* CrAs2 [Pnnm]: DFT (r2SCAN) rigidity modulus 68.4 GPa, Young's modulus 166 GPa, Poisson's ratio σ 0.21, mass density 6.30 g/cm3, K 93.5 GPa, Ranganathan–Ostoja-Starzewski anisotropy index 0.52
* CuNiY [No. 187]: DFT (r2SCAN) average Y Bader charge 1.70 e, average Ni Bader charge -0.93 e, average Cu Bader charge -0.77 e
* CdLaNaCl6 [No. 163]: r²SCAN+SOC r²SCAN bandgap including SOC 4.89 eV
* CeLi2F6 [No. 162]: DFT (r2SCAN) ΔHf -3.6 eV/atom
* Ag5IF4 [No. 12]: DFT (r2SCAN) principal EFG component Vzz at the I site -24.9 ×10²¹ V/m², ηQ(I) 0.42, I quadrupolar coupling constant CQ (absolute value) 415 MHz, highest NQR transition frequency for I 121 MHz
* SrZnGa3 [I4mm]: DFT (r2SCAN) density of states at the Fermi level 0.30 per eV per atom
* C2H14N2O16P4Sc2 [No. 13]: hybrid DFT (HSE06) calculated min. direct gap 7.23 eV, calculated band gap including spin-orbit coupling 7.21 eV
* MnHf4 [No. 87]: DFT (r2SCAN) volume-specific absorption cross-section σ_abs/V of a small sphere in H₂O (400–700 nm) 11 μm²/μm³, volume-specific absorption cross-section σ_abs/V of a small sphere in H₂O (700–1350 nm) 5.4 μm²/μm³